Computed values

1. potassium cuprate(III) (space group Pmmm, no. 47), (010) slab: r²SCAN+U (remark: may be polar) surface energy per unit area 1.20 J m-2